Compound & System & Theory & Remark & Result \\
\hline
Si DB (Si_3 back-bonded) near SiO2/Si0.75Ge0.25(001), with Si0.75Ge0.25 strained to Si & 0.8 Å into the Si0.75Ge0.25 from interface 2, total charge -1, reaction: Si-H → H in one of that atom's back bonds & r2SCAN + transition-state theory with a kT/h prefactor & one path at one site in one model; a carrier stays in the bands, so the reacting atoms have another charge; the same calculation in HSE06 missed its lab check & order of magnitude, log10(k/s⁻¹), of the forward rate with zero-point vibrational energy correction at 125 °C -7.9; order of magnitude, log10(k/s⁻¹), of the forward rate with zero-point vibrational energy correction at 400 °C 0.9; log10(k_rev/s⁻¹) with zero-point energy correction at 125 °C 9.9; log10(k_rev/s⁻¹) with zero-point energy correction at 400 °C 11.4 \\
near-interface Si dangling bond (back bonds: 2 Si, 1 O) in a HfO2/SiO2/Si(001) stack & 0.6 Å into the Si from interface 1, the upper (001) face of Si against SiO2, total charge 0, reaction: Si-H + H′2 → Si-H′ + HH′ & HISS + transition-state theory with a kT/h prefactor & one path at one site in one model; more than one step, with one saddle converged; the same calculation in HSE06 missed its lab check & order of magnitude, log10(k/s⁻¹), of the forward rate with zero-point vibrational energy correction at 125 °C -11.5; order of magnitude, log10(k/s⁻¹), of the forward rate with zero-point vibrational energy correction at 400 °C -1.3; log10(k_rev/s⁻¹) with zero-point energy correction at 125 °C -17.6; log10(k_rev/s⁻¹) with zero-point energy correction at 400 °C -4.9 \\
regular Si–O bond near the a-SiO2/a-InGaZnO4 interface (model 2) & 2.1 Å into the amorphous SiO2 from interface 1, total charge 0, reaction: Si-O + HF → Si-F + H-O & RPBE + transition-state theory with a kT/h prefactor & one path at one site in one model; may include a change elsewhere in the stack; not checked against measurements & order of magnitude, log10(k/s⁻¹), of the forward rate with zero-point vibrational energy correction at 125 °C -8.9; order of magnitude, log10(k/s⁻¹), of the forward rate with zero-point vibrational energy correction at 400 °C 0.2; log10(k_rev/s⁻¹) with zero-point energy correction at 125 °C 4.4; log10(k_rev/s⁻¹) with zero-point energy correction at 400 °C 8.1 \\
trivalent silicon defect bonded to three oxygen atoms near the SiO2/Si(001) interface in model 3 & 3.6 Å into the amorphous SiO2 from interface 2, total charge +1, reaction: Si-H + H on an anion → bare Si + H2 & r2SCAN + transition-state theory with a kT/h prefactor & one path at one site in one model; the same calculation in HSE06 missed its lab check & order of magnitude, log10(k/s⁻¹), of the forward rate with zero-point vibrational energy correction at 125 °C 6.6; order of magnitude, log10(k/s⁻¹), of the forward rate with zero-point vibrational energy correction at 400 °C 9.4; log10(k_rev/s⁻¹) with zero-point energy correction at 125 °C 8.9; log10(k_rev/s⁻¹) with zero-point energy correction at 400 °C 10.8 \\
silicon dangling bond backed by two Si and one Ge near the interface of HfO2/SiO2 on Si0.75Ge0.25(001) biaxially strained to Si & 0.4 Å into the Si0.75Ge0.25 from interface 1, the upper (001) face of Si0.75Ge0.25 against SiO2, total charge 0, reaction: Si• + H2 → Si-H + H & HSE06 + transition-state theory with a kT/h prefactor & one path at one site in one model; the released atom ends up bonded, not free; this method missed its lab check & order of magnitude, log10(k/s⁻¹), of the forward rate with zero-point vibrational energy correction at 125 °C -2.0; order of magnitude, log10(k/s⁻¹), of the forward rate with zero-point vibrational energy correction at 400 °C 4.3 \\
As_2O≡Ga• near Al2O3 on cation-terminated In0.5Ga0.5As(001) & 0.5 Å into the In0.5Ga0.5As from interface 1, the upper cation-terminated (001) face of In0.5Ga0.5As against Al2O3, total charge +1, reaction: Ga-H + H on an anion → bare Ga + H2 & HSE06 + transition-state theory with a kT/h prefactor & one path at one site in one model; not checked against measurements & order of magnitude, log10(k/s⁻¹), of the forward rate with zero-point vibrational energy correction at 125 °C 4.3; order of magnitude, log10(k/s⁻¹), of the forward rate with zero-point vibrational energy correction at 400 °C 8.0; log10(k_rev/s⁻¹) with zero-point energy correction at 125 °C 9.8; log10(k_rev/s⁻¹) with zero-point energy correction at 400 °C 11.3 \\
a Si dangling bond (backed by three Si) near the interface of HfO2 on Si(001) & 0.6 Å into the Si from interface 1, the upper (001) face of Si against HfO2, total charge 0, reaction: Si-H → H in one of that atom's back bonds & RPBE + transition-state theory with a kT/h prefactor & one path at one site in one model; the same calculation in HSE06 missed its lab check & order of magnitude, log10(k/s⁻¹), of the forward rate with zero-point vibrational energy correction at 125 °C -3.5; order of magnitude, log10(k/s⁻¹), of the forward rate with zero-point vibrational energy correction at 400 °C 3.4 \\
intact Ga–O bond near the amorphous HfO2/amorphous InGa3Zn2O8 interface & 2.2 Å into the amorphous InGa3Zn2O8 from interface 1, total charge 0, reaction: Ga-O + H2 → Ga-H + H-O & HISS + transition-state theory with a kT/h prefactor & one path at one site in one model; the bonds that change differ from those named; not checked against measurements & order of magnitude, log10(k/s⁻¹), of the forward rate with zero-point vibrational energy correction at 125 °C -4.2; order of magnitude, log10(k/s⁻¹), of the forward rate with zero-point vibrational energy correction at 400 °C 3.0; log10(k_rev/s⁻¹) with zero-point energy correction at 125 °C -5.2; log10(k_rev/s⁻¹) with zero-point energy correction at 400 °C 2.4 \\
threefold-coordinated Si atom bonded to two N and one O, close to the Si2N2O/Si(001) interface & 3.5 Å into the amorphous Si2N2O from interface 1, total charge 0, reaction: Si• + HF → Si-F + H & HSE06 + transition-state theory with a kT/h prefactor & one path at one site in one model; the released atom ends up bonded, not free; an end point may not be fully relaxed; not checked against measurements & order of magnitude, log10(k/s⁻¹), of the forward rate with zero-point vibrational energy correction at 125 °C 2.7; order of magnitude, log10(k/s⁻¹), of the forward rate with zero-point vibrational energy correction at 400 °C 7.1; log10(k_rev/s⁻¹) with zero-point energy correction at 125 °C -6.0; log10(k_rev/s⁻¹) with zero-point energy correction at 400 °C 2.0 \\
V_O near the a-HfO2/a-In3GaZn2O8 interface & 1.2 Å into the amorphous In3GaZn2O8 from interface 1, total charge +1, reaction: H in the O vacancy → the vacancy + H on a nearby anion & HSE06 + transition-state theory with a kT/h prefactor & one path at one site in one model; not checked against measurements & order of magnitude, log10(k/s⁻¹), of the forward rate with zero-point vibrational energy correction at 125 °C 2.4; order of magnitude, log10(k/s⁻¹), of the forward rate with zero-point vibrational energy correction at 400 °C 6.9 \\
silicon dangling bond back-bonded to three carbon atoms near the interface of SiO2 on the polar basal faces of 4H-SiC (model #3) & 0.6 Å into the 4H-SiC from interface 1, the Si face, (0001), of 4H-SiC against SiO2, total charge 0, reaction: Si• + H2 → Si-H + H & LC-ωPBE + transition-state theory with a kT/h prefactor & one path at one site in one model; the released atom ends up bonded, not free; the reactants have a lower arrangement; the same calculation in HSE06 missed its lab check & order of magnitude, log10(k/s⁻¹), of the forward rate with zero-point vibrational energy correction at 125 °C 5.8; order of magnitude, log10(k/s⁻¹), of the forward rate with zero-point vibrational energy correction at 400 °C 8.9 \\
Si4O5N2 on (001)-oriented Si & Si dangling bond (backed by three Si, a model of the Pb1 centre) near the interface, 1.0 Å into the Si from interface 2, total charge 0, reaction: Si-H → bare Si + H on a nearby anion & HSE06 + transition-state theory with a kT/h prefactor & one path at one site in one model; this method missed its lab check & order of magnitude, log10(k/s⁻¹), of the forward rate with zero-point vibrational energy correction at 125 °C -11.1; order of magnitude, log10(k/s⁻¹), of the forward rate with zero-point vibrational energy correction at 400 °C -1.1 \\
V_O near the a-Al2O3/a-InGa3Zn2O8 interface & 1.1 Å into the amorphous InGa3Zn2O8 from interface 1, total charge +2, reaction: H in the O vacancy + H on a nearby anion → the vacancy + H2 & HSE06 + transition-state theory with a kT/h prefactor & one path at one site in one model; the reactants have a lower arrangement; not checked against measurements & order of magnitude, log10(k/s⁻¹), of the forward rate with zero-point vibrational energy correction at 125 °C -1.0; order of magnitude, log10(k/s⁻¹), of the forward rate with zero-point vibrational energy correction at 400 °C 4.9 \\
O vacancy near the o-Hf0.5Zr0.5O2(100)/a-SiO2 interface & 0.3 Å into the orthorhombic Hf0.5Zr0.5O2 from interface 1, total charge +1, reaction: H in the O vacancy → the vacancy + H on a nearby anion & HISS + transition-state theory with a kT/h prefactor & one path at one site in one model; not checked against measurements & order of magnitude, log10(k/s⁻¹), of the forward rate with zero-point vibrational energy correction at 125 °C -4.6; order of magnitude, log10(k/s⁻¹), of the forward rate with zero-point vibrational energy correction at 400 °C 2.8; log10(k_rev/s⁻¹) with zero-point energy correction at 125 °C 3.7; log10(k_rev/s⁻¹) with zero-point energy correction at 400 °C 7.7 \\
Si₂Ge≡Ge• centre near the SiO2/relaxed Si0.5Ge0.5(001) interface & 1.4 Å into the Si0.5Ge0.5 from interface 1, total charge 0, reaction: Ge-H → bare Ge + H in a nearby bond & HISS + transition-state theory with a kT/h prefactor & one path at one site in one model; the same calculation in HSE06 missed its lab check & order of magnitude, log10(k/s⁻¹), of the forward rate with zero-point vibrational energy correction at 125 °C -17.7; order of magnitude, log10(k/s⁻¹), of the forward rate with zero-point vibrational energy correction at 400 °C -5.0; log10(k_rev/s⁻¹) with zero-point energy correction at 125 °C 5.0; log10(k_rev/s⁻¹) with zero-point energy correction at 400 °C 8.5 \\
regular Si-N bond near the interface of Si3N4 on the polar faces of GaN & 1.1 Å into the amorphous Si3N4 from interface 2, the N face, (000-1), of GaN against Si3N4, total charge 0, reaction: Si-N + H2 → Si-H + H-N & r2SCAN + transition-state theory with a kT/h prefactor & one path at one site in one model; the bonds that change differ from those named; not checked against measurements & order of magnitude, log10(k/s⁻¹), of the forward rate with zero-point vibrational energy correction at 125 °C -17.9; order of magnitude, log10(k/s⁻¹), of the forward rate with zero-point vibrational energy correction at 400 °C -5.1; log10(k_rev/s⁻¹) with zero-point energy correction at 125 °C -14.3; log10(k_rev/s⁻¹) with zero-point energy correction at 400 °C -2.9 \\
near-interface V_O, a-Al2O3 on bixbyite In2O3(001) & 0.1 Å into the bixbyite In2O3 from interface 2, total charge +1, reaction: H in the O vacancy → the vacancy + H on a nearby anion & HISS + transition-state theory with a kT/h prefactor & one path at one site in one model; may include a change elsewhere in the stack; not checked against measurements & order of magnitude, log10(k/s⁻¹), of the forward rate with zero-point vibrational energy correction at 125 °C -7.5; order of magnitude, log10(k/s⁻¹), of the forward rate with zero-point vibrational energy correction at 400 °C 1.1; log10(k_rev/s⁻¹) with zero-point energy correction at 125 °C -11.5; log10(k_rev/s⁻¹) with zero-point energy correction at 400 °C -1.3 \\
intact Al–O bond near the amorphous Al2O3/amorphous InGaZnO4 interface & 0.3 Å into the amorphous InGaZnO4 from interface 1, total charge 0, reaction: among the atoms of Al-O + H2, a step that breaks In-O, Zn-O, Zn-O and H-H and forms Zn-O, Zn-H, Zn-O and O-H & HISS + transition-state theory with a kT/h prefactor & one path at one site in one model; a more direct path may be much lower; not checked against measurements & order of magnitude, log10(k/s⁻¹), of the forward rate with zero-point vibrational energy correction at 125 °C -12.1; order of magnitude, log10(k/s⁻¹), of the forward rate with zero-point vibrational energy correction at 400 °C -1.7; log10(k_rev/s⁻¹) with zero-point energy correction at 125 °C 0.3; log10(k_rev/s⁻¹) with zero-point energy correction at 400 °C 5.7 \\
a regular O atom near the interface of amorphous HfO2 on amorphous In2O3 & 5.5 Å into the amorphous HfO2 from interface 2, total charge +1, reaction: O-H → H on another O, sought towards the channel's middle & r2SCAN + transition-state theory with a kT/h prefactor & one path at one site in one model; the reactants have a lower arrangement; not checked against measurements & order of magnitude, log10(k/s⁻¹), of the forward rate with zero-point vibrational energy correction at 125 °C 10.7; order of magnitude, log10(k/s⁻¹), of the forward rate with zero-point vibrational energy correction at 400 °C 11.8 \\
regular O atom near the a-Al2O3/a-InGaZn4O7 interface & 6.4 Å into the amorphous InGaZn4O7 from interface 1, total charge +1, reaction: O-H → H on another O, sought towards the channel's middle & r2SCAN + transition-state theory with a kT/h prefactor & one path at one site in one model; not checked against measurements & order of magnitude, log10(k/s⁻¹), of the forward rate with zero-point vibrational energy correction at 125 °C 7.5; order of magnitude, log10(k/s⁻¹), of the forward rate with zero-point vibrational energy correction at 400 °C 10.0 \\